DFT results

Q: What does HSE06 ΔSCF on r2SCAN geometries give for the (Cl(O) + Ga(Al)) complex in alpha-aluminum oxide (R-3c) (charge -1, atom: Ga with 3 O at 2.04 to 2.16 Å and 1 Cl at 2.55 Å, part of the defect) (remark: such values missed their lab check, which had only other elements)?
A: The Ga 2p core-level binding energy shift relative to substitutional Ga on the Al site in charge state 0 is -2.52 eV.

Q: What does r2SCAN ΔSCF on HSE06 geometries give for a Ga atom (bonded to 4 O at 1.76 to 1.89 Å; 2.8 Å from the defect's centre; 2.0 Å into the amorphous InGa3Zn2O8 from the interface) at an O vacancy with added F (charge +1; 1.1 Å into the amorphous InGa3Zn2O8 from the interface) in a stack of a-HfO2/a-InGa3Zn2O8 stack (remark: atoms' shifts narrowly missed their lab check; one small model of the interface; includes a wider rearrangement of the stack)?
A: The EB(Ga 2p, with defect) − EB(Ga 2p, same atom without defect) is 0.27 eV.

Task: estimate the LAK ΔSCF on r2SCAN geometries result for a Ga atom (neighbours O at 1.81, 1.82 and 1.88 Å; H at 1.66 Å; nearest metal Zn at 2.93 Å; 1.66 Å from the defect) at an O vacancy holding two H (charge +2; as one H on metal and a hydroxyl; the missing O was bonded to 2 Ga and 1 Zn; nearest metals Zn at 1.7 Å, Ga at 1.8 Å, Ga at 3.0 Å, Ga at 3.1 Å and Ga at 3.6 Å) in amorphous gallium-zinc oxide (1:1 Ga:Zn) (remark: not checked against measurements; a learned potential made the glass; includes a lasting rearrangement of the glass; without the cell's charged background, about 0.2 eV higher per unit of positive charge).
Answer: core-electron binding energy shift ΔCEBE of Ga 2p from the Ga mean in the defect-free film 0.47 eV

Task: estimate the r2SCAN ΔSCF result for a Ga atom (neighbours O at 1.85, 1.87, 1.93 and 2.02 Å; H at 1.72 Å; nearest metal Ga at 2.89 Å; 1.72 Å from the defect) at interstitial H (charge -1; as H on metal; nearest metals Ga at 1.7 Å, In at 1.9 Å, Ga at 3.0 Å, Ga at 3.3 Å and In at 3.3 Å) in amorphous indium-gallium oxide (1:2 In:Ga) (remark: not checked against measurements; a learned potential made the glass; usually not the lowest form at this charge; without the cell's charged background, about 0.2 eV higher per unit of positive charge).
Answer: core-electron binding energy shift ΔCEBE of Ga 2p from the Ga mean in the defect-free film -0.05 eV

Q: What does PBEsol ΔSCF on HSE06 geometries give for a Ga atom (bonded to 1 H at 1.54 Å and 3 N at 1.96 to 2.01 Å; bonded to the added H; 0.6 Å into the GaN from the interface at the Ga face (0001) of GaN) at an O vacancy with added H (charge -1; 0.9 Å into the amorphous SiO2 from the interface at the Ga face (0001) of GaN) in a stack of SiO2 on the polar faces of GaN (remark: atoms' shifts narrowly missed their lab check; one small model of the interface; atoms move off their sites)?
A: The EB(Ga 2p, with defect) − EB(Ga 2p, same atom without defect) is -1.50 eV, the initial-state contribution to the Ga 2p core-level shift relative to the same atom without the defect is -1.35 eV and the final-state relaxation contribution to the Ga 2p BE shift vs. the same atom with no defect is -0.15 eV.

Q: What does r2SCAN ΔSCF give for the point defect W(i) in gallium nitride (charge 0, atom: Ga with 3 N at 1.90 to 2.43 Å and 1 W at 2.31 Å, 2.3 Å from the defect) (remark: such values missed their lab check, which had only other elements; metastable, as the same atoms form a lower defect)?
A: The Ga 2p core-level shift (CLS) referenced to the ideal bulk crystal is -0.50 eV, the initial-state term of ΔEB(Ga 2p) (defective minus perfect crystal) is -0.04 eV and the final-state relaxation contribution to the Ga 2p BE shift from the perfect-lattice value is -0.46 eV.

Task: estimate the r2SCAN ΔSCF on HSE06 geometries result for a Ga atom (bonded to 4 O at 1.82 to 1.93 Å; 2.8 Å from the defect's centre; 0.8 Å into the amorphous InGaZn4O7 from the interface) at an O vacancy (charge +2; 0.6 Å into the amorphous InGaZn4O7 from the interface) in a stack of a-HfO2/a-InGaZn4O7 stack (remark: atoms' shifts narrowly missed their lab check; one small model of the interface; includes a wider rearrangement of the stack).
Answer: ΔBE(Ga 2p) vs. the interior mean of defect-free amorphous InGaZn4O7 -0.05 eV

Task: estimate the PBEsol ΔSCF on HSE06 geometries result for a Ga atom (bonded to 5 O at 1.85 to 2.13 Å; 2.7 Å from the defect's centre; 4.3 Å into the amorphous InGaZnO4 from the interface) at an O vacancy with added F (charge +1; 1.9 Å into the amorphous InGaZnO4 from the interface) in a stack of model 2 of an amorphous SiO2 film on amorphous InGaZnO4 (remark: atoms' shifts narrowly missed their lab check; one small model of the interface).
Answer: ΔBE(Ga 2p) vs. the interior mean of defect-free amorphous InGaZnO4 0.65 eV, initial-state part of ΔEB(Ga 2p) w.r.t. the mean EB of interior sites in amorphous InGaZnO4 with the defect absent 0.69 eV and core-hole screening part of the gallium 2p XPS peak shift from the mean position inside the defect-free amorphous InGaZnO4 layer -0.04 eV

Q: What does HSE06 ΔSCF give for a Ga atom (bonded to 4 N at 1.92 to 1.95 Å; 3.8 Å from the defect's centre; 6.2 Å into the GaN from the interface at the Ga face (0001) of GaN) at interstitial H (charge -1; 2.9 Å into the GaN from the interface at the Ga face (0001) of GaN) in a stack of epitaxial Al0.25Ga0.75N on GaN(0001) with no misfit strain relaxation (remark: atoms' shifts narrowly missed their lab check; one small model of the interface; the alloy is an ordered stand-in)?
A: The EB(Ga 2p, with defect) − EB(Ga 2p, same atom without defect) is -0.46 eV.

Task: estimate the r2SCAN ΔSCF result for a Ga atom (neighbours O at 1.85, 1.87, 2.11 and 2.16 Å; H at 1.60 Å; nearest metal Ga at 3.30 Å; 1.6 Å from the defect) at an O vacancy holding one H (charge +1; as H on metal; the missing O was bonded to 2 In and 2 Ga; nearest metals Ga at 1.9 Å, Ga at 2.4 Å, In at 2.4 Å, In at 2.8 Å and In at 3.4 Å) in In-Ga-Zn oxide (amorphous, 2:3:1 metal atomic ratio) (remark: not checked against measurements; a learned potential made the glass; without the cell's charged background, about 0.2 eV higher per unit of positive charge).
Answer: core-electron binding energy shift ΔCEBE of Ga 2p from the Ga mean in the defect-free film 0.18 eV

Task: estimate the HSE06 ΔSCF on r2SCAN geometries result for a metal with a share of the trapped electrons at an O vacancy holding one H (charge -1; with two electrons trapped on metals) in In-Ga-Zn oxide (amorphous, 5:1:6 metal atomic ratio) (remark: not checked against measurements; a learned potential made the glass; without the cell's charged background, about 0.2 eV higher per unit of positive charge; most sites may ionize in a larger cell; most sites are probably less stable than at charge +1).
Answer: Ga 2p binding energy minus its mean value in the defect-free film (averaged over 5 Ga sites) -0.62 eV, Ga 2p CLS (min. of 5 Ga sites, site BE minus average Ga BE in the defect-free film) -0.95 eV, Ga 2p core-level binding energy shift relative to the Ga average in the defect-free film (maximum over 5 sites where the atom is Ga) -0.19 eV, Zn 2p binding energy minus its mean value in the defect-free film (averaged over 11 Zn sites) -0.20 eV, Zn 2p CLS (min. of 11 Zn sites, site BE minus average Zn BE in the defect-free film) -0.56 eV and Zn 2p core-level binding energy shift relative to the Zn average in the defect-free film (maximum over 11 sites where the atom is Zn) 0.25 eV

Task: estimate the r2SCAN ΔSCF on HSE06 geometries result for a Ga atom (bonded to 1 O at 1.85 Å and 2 As at 2.35 to 2.40 Å; 0.0 Å from the defect's centre; 1.1 Å into the GaAs from the interface) at a Ga dangling bond (backed by two As and one O) (charge +1; 1.1 Å into the GaAs from the interface) in a stack of Al2O3/Ga-terminated GaAs(001) (remark: atoms' shifts narrowly missed their lab check; one small model of the interface).
Answer: Ga 2p core-level shift (CLS) from the mean binding energy inside the GaAs in the absence of the defect 0.90 eV

Task: estimate the LAK ΔSCF on r2SCAN geometries result for a Ga atom (with a share of the trapped electrons; neighbours O at 1.89, 1.90 and 1.99 Å; nearest metal Zn at 2.43 Å; 3.12 Å from the defect) at interstitial H (charge -1; as a hydroxyl; nearest metals Ga at 2.4 Å, Zn at 2.7 Å, Ga at 2.8 Å, Ga at 3.0 Å and Ga at 3.0 Å) in amorphous gallium-zinc oxide (2:1 Ga:Zn) (remark: not checked against measurements; a learned potential made the glass; metals trap two of the electrons; without the cell's charged background, about 0.2 eV higher per unit of positive charge).
Answer: core-electron binding energy shift ΔCEBE of Ga 2p from the Ga mean in the defect-free film -0.70 eV

Q: What does LAK ΔSCF on r2SCAN geometries give for a Ga atom (neighbours O at 1.84, 1.85, 1.86 and 1.88 Å; nearest metal Ga at 3.16 Å; 2.27 Å from the defect) at an O vacancy (charge +2; the missing O was bonded to 1 In and 2 Ga; nearest metals Ga at 1.9 Å, In at 2.2 Å, Ga at 2.3 Å, Ga at 3.2 Å and Ga at 3.3 Å) in amorphous In-Ga oxide (In:Ga = 1:5) (remark: not checked against measurements; a learned potential made the glass; without the cell's charged background, about 0.2 eV higher per unit of positive charge)?
A: The core-electron binding energy shift ΔCEBE of Ga 2p from the Ga mean in the defect-free film is 0.60 eV.

Q: What does r2SCAN ΔSCF give for a Ga atom (with a share of the trapped electrons; neighbours O at 1.86, 1.89 and 1.94 Å; nearest metal Ga at 2.48 Å; 1.39 Å from the defect) at an O vacancy with one H 2.1 Å away (charge -1; as H on metal; the missing O was bonded to 2 Ga and 1 Zn; the metals nearest to the vacant site are Ga at 1.4 Å, Ga at 1.4 Å, Zn at 2.1 Å, In at 3.1 Å and Zn at 3.1 Å) in In-Ga-Zn oxide (amorphous, 1:1:2 metal atomic ratio) (remark: not checked against measurements; a learned potential made the glass; metals trap two of the electrons, and in HSE06 such forms are almost never as stable as charge +1; without the cell's charged background, about 0.2 eV higher per unit of positive charge)?
A: The core-electron binding energy shift ΔCEBE of Ga 2p from the Ga mean in the defect-free film is -0.62 eV.

Q: What does HSE06 ΔSCF on r2SCAN geometries give for a Ga atom (with a share of the trapped electrons; neighbours O at 1.88, 1.89 and 1.93 Å; nearest metal Ga at 2.60 Å; 1.42 Å from the defect) at an O vacancy (charge 0; the missing O was bonded to 3 Ga; nearest metals Ga at 1.4 Å, Ga at 1.7 Å, Ga at 2.4 Å, Ga at 3.5 Å and In at 3.6 Å) in In-Ga-Zn oxide (amorphous, 1:4:1 metal atomic ratio) (remark: not checked against measurements; a learned potential made the glass)?
A: The core-electron binding energy shift ΔCEBE of Ga 2p from the Ga mean in the defect-free film is -0.52 eV.

Q: What does HSE06 ΔSCF on r2SCAN geometries give for a Ga atom (neighbours O at 1.83, 1.85 and 1.91 Å; H at 1.59 Å; nearest metal Zn at 3.08 Å; 1.59 Å from the defect) at interstitial H (charge -1; as H on metal; nearest metals Ga at 1.6 Å, In at 2.3 Å, Zn at 2.7 Å, In at 2.8 Å and In at 3.3 Å) in amorphous In-Ga-Zn oxide (In:Ga:Zn = 3:2:1) (remark: not checked against measurements; a learned potential made the glass; usually not the lowest form at this charge; without the cell's charged background, about 0.2 eV higher per unit of positive charge)?
A: The core-electron binding energy shift ΔCEBE of Ga 2p from the Ga mean in the defect-free film is -0.18 eV.

Task: estimate the r2SCAN ΔSCF result for a Ga atom (with a share of the trapped electrons; neighbours O at 1.95, 2.01 and 2.14 Å; nearest metal Zn at 2.51 Å; 1.68 Å from the defect) at an O vacancy (charge 0; the missing O was bonded to 1 In, 1 Ga and 1 Zn; nearest metals Ga at 1.7 Å, Zn at 1.7 Å, In at 2.9 Å, Ga at 3.1 Å and Ga at 3.2 Å) in In-Ga-Zn oxide (amorphous, 1:2:1 metal atomic ratio) (remark: not checked against measurements; a learned potential made the glass; includes a lasting rearrangement of the glass).
Answer: core-electron binding energy shift ΔCEBE of Ga 2p from the Ga mean in the defect-free film -0.08 eV

Task: estimate the HSE06 ΔSCF result for a Ga atom (bonded to 4 O at 1.80 to 1.90 Å; 2.4 Å from the defect's centre; 6.8 Å into the amorphous InGaZnO4 from the interface) at an O vacancy with added 2 H (charge +4; 5.5 Å into the amorphous InGaZnO4 from the interface) in a stack of a-HfO2/a-InGaZnO4 stack (remark: atoms' shifts narrowly missed their lab check; one small model of the interface; includes a wider rearrangement of the stack; atoms move off their sites; the passivant doesn't stay bonded at the defect).
Answer: EB(Ga 2p, with defect) − EB(Ga 2p, same atom without defect) 0.98 eV

Q: What does r2SCAN ΔSCF give for a Ga atom (neighbours O at 1.87, 1.90, 1.91, 1.92 and 2.30 Å; nearest metal Zn at 2.75 Å) in amorphous gallium-zinc oxide (1:5 Ga:Zn) (defect-free, melt-quenched sample 7) (remark: not checked against measurements; a learned potential made the glass)?
A: The core-electron binding energy shift ΔCEBE of Ga 2p from the Ga mean in the defect-free film is 0.19 eV.

Task: estimate the HSE06 ΔSCF on r2SCAN geometries result for Se on P's site in zinc-blende GaP (F-43m) (charge +1, atom: Ga with 3 P at 2.34 Å and 1 Se at 2.52 Å, 2.5 Å from the defect) (remark: such values missed their lab check, which had only other elements; one k-point can split like atoms by about 0.3 eV).
Answer: Ga 2p core-level shift (CLS) referenced to the ideal bulk crystal 0.64 eV

Q: What does PBEsol ΔSCF on r2SCAN geometries give for the (Ga(Si) + C(i)) complex in 4H-silicon carbide (4H polytype, charge +1, on the Si site with 4 C at 1.89 to 1.90 Å and the C site with 4 Si at 1.89 Å, atom: Ga with 5 C at 1.95 to 2.47 Å, part of the defect) (remark: such values missed their lab check, which had only other elements)?
A: The Ga 2p core-level binding energy shift relative to substitutional Ga on the Si site in charge state -1 is 1.45 eV.

Q: What does HSE06 ΔSCF give for a Ga atom (bonded to 1 H at 1.80 Å and 4 N at 1.98 to 2.03 Å; bonded to the added H; 4.0 Å into the GaN from the interface at the N face (000-1) of GaN) at interstitial H (charge -1; 4.7 Å into the GaN from the interface at the N face (000-1) of GaN) in a stack of Si3N4 on the polar faces of GaN (remark: atoms' shifts narrowly missed their lab check; one small model of the interface)?
A: The EB(Ga 2p, with defect) − EB(Ga 2p, same atom without defect) is -0.73 eV.

Q: What does r2SCAN ΔSCF give for a Ga atom (with a share of the trapped electrons; neighbours O at 1.85 and 1.88 Å; H at 1.60 Å; nearest metal In at 2.57 Å; 1.27 Å from the defect) at an O vacancy with one H 2.4 Å away (charge -1; as H on metal; the missing O was bonded to 1 In and 2 Ga; the metals nearest to the vacant site are Ga at 1.3 Å, In at 1.9 Å, Ga at 2.2 Å, Ga at 3.6 Å and In at 3.6 Å) in amorphous indium-gallium oxide (1:1 In:Ga) (remark: not checked against measurements; a learned potential made the glass; metals trap two of the electrons, and in HSE06 such forms are almost never as stable as charge +1; without the cell's charged background, about 0.2 eV higher per unit of positive charge)?
A: The core-electron binding energy shift ΔCEBE of Ga 2p from the Ga mean in the defect-free film is -0.71 eV.

Task: estimate the LAK ΔSCF on r2SCAN geometries result for a metal with a share of the trapped electrons at interstitial H (charge -1; with two electrons trapped on metals) in low-density amorphous InGaZnO4 (5.24 g/cm³) (remark: not checked against measurements; a learned potential made the glass; without the cell's charged background, about 0.2 eV higher per unit of positive charge; most sites include a lasting rearrangement of the glass; most sites are probably less stable than at charge +1).
Answer: Ga 2p binding energy minus its mean value in the defect-free film (averaged over 11 Ga sites) -0.38 eV, Ga 2p CLS (min. of 11 Ga sites, site BE minus average Ga BE in the defect-free film) -0.77 eV and Ga 2p core-level binding energy shift relative to the Ga average in the defect-free film (maximum over 11 sites where the atom is Ga) -0.14 eV

Task: estimate the r2SCAN ΔSCF result for the (Mg(Ga) + Si(As)) complex in gallium arsenide (charge 0, atom: Ga with 1 Si at 2.38 Å and 3 As at 2.45 to 2.51 Å, 2.4 Å from the defect) (remark: such values missed their lab check, which had only other elements; one k-point can split like atoms by about 0.3 eV; less sure, as charge may have moved towards the hole).
Answer: Ga 2p core-level shift (CLS) referenced to the ideal bulk crystal -0.29 eV and final-state relaxation contribution to the Ga 2p BE shift from the perfect-lattice value -0.13 eV

Task: estimate the HSE06 ΔSCF result for a Ga atom (bonded to 1 O at 1.91 Å, 2 N at 1.92 to 1.93 Å and 1 F at 1.95 Å; bonded to the added F; 0.6 Å into the GaN from the interface at the Ga face (0001) of GaN) at an N vacancy with added F (charge 0; 0.4 Å into the GaN from the interface at the Ga face (0001) of GaN) in a stack of Al2O3 on GaN(0001) (remark: atoms' shifts narrowly missed their lab check; one small model of the interface; the glass has partly ordered).
Answer: EB(Ga 2p, with defect) − EB(Ga 2p, same atom without defect) 0.70 eV

Q: What does HSE06 ΔSCF on r2SCAN geometries give for a Ga atom (with a share of the trapped electrons; neighbours O at 1.94, 1.94, 1.96 and 2.10 Å; nearest metal Ga at 2.40 Å; 1.88 Å from the defect) at an O vacancy holding one H (charge -1; as H on metal; the missing O was bonded to 3 Ga; nearest metals Ga at 1.6 Å, Ga at 1.9 Å, Ga at 2.1 Å, Ga at 3.2 Å and Ga at 3.4 Å) in amorphous Ga2O3 (remark: not checked against measurements; a learned potential made the glass; metals trap two of the electrons; without the cell's charged background, about 0.2 eV higher per unit of positive charge)?
A: The core-electron binding energy shift ΔCEBE of Ga 2p from the Ga mean in the defect-free film is -0.26 eV.

Task: estimate the HSE06 ΔSCF on r2SCAN geometries result for a Ga atom (neighbours O at 1.88, 1.96, 1.96 and 2.01 Å; H at 1.66 Å; nearest metal In at 2.95 Å; 1.66 Å from the defect) at an O vacancy with one H 2.8 Å away (charge -1; as H on metal; the missing O was bonded to 3 In and 1 Ga; the metals nearest to the vacant site are Ga at 1.4 Å, In at 2.0 Å, In at 2.5 Å, In at 3.6 Å and Ga at 3.9 Å) in In-Ga-Zn oxide (amorphous, 3:1:1 metal atomic ratio) (remark: not checked against measurements; a learned potential made the glass; metals trap two of the electrons, and in HSE06 such forms are almost never as stable as charge +1; without the cell's charged background, about 0.2 eV higher per unit of positive charge).
Answer: core-electron binding energy shift ΔCEBE of Ga 2p from the Ga mean in the defect-free film -0.28 eV

Task: estimate the HSE06 ΔSCF on r2SCAN geometries result for a Ga atom (neighbours O at 1.84, 1.89, 1.99, 2.02, 2.11 and 2.24 Å; nearest metal Ga at 2.90 Å; 2.59 Å from the defect) at interstitial H (charge +1; as a hydroxyl; nearest metals Ga at 2.6 Å, In at 2.7 Å, In at 2.8 Å, In at 2.8 Å and Ga at 3.1 Å) in amorphous In-Ga oxide (In:Ga = 2:1) (remark: not checked against measurements; a learned potential made the glass; without the cell's charged background, about 0.2 eV higher per unit of positive charge).
Answer: core-electron binding energy shift ΔCEBE of Ga 2p from the Ga mean in the defect-free film 0.19 eV

Task: estimate the LAK ΔSCF on r2SCAN geometries result for a Ga atom (neighbours O at 1.84, 1.86 and 1.91 Å; H at 1.58 Å; nearest metal Zn at 2.96 Å; 1.58 Å from the defect) at an O vacancy holding one H (charge +1; as H on metal; the missing O was bonded to 1 Ga and 3 Zn; nearest metals Ga at 1.7 Å, Zn at 2.2 Å, Zn at 2.3 Å, Zn at 2.6 Å and Zn at 3.4 Å) in amorphous Ga-Zn oxide (Ga:Zn = 1:2) (remark: not checked against measurements; a learned potential made the glass; without the cell's charged background, about 0.2 eV higher per unit of positive charge).
Answer: core-electron binding energy shift ΔCEBE of Ga 2p from the Ga mean in the defect-free film 0.05 eV

Q: What does r2SCAN ΔSCF give for a Ga atom (neighbours O at 1.84, 1.85, 1.90 and 1.91 Å; nearest metal In at 2.96 Å) in In-Ga-Zn oxide (amorphous, 10:1:1 metal atomic ratio) (defect-free, melt-quenched sample 7) (remark: not checked against measurements; a learned potential made the glass)?
A: The core-electron binding energy shift ΔCEBE of Ga 2p from the Ga mean in the defect-free film is 0.13 eV.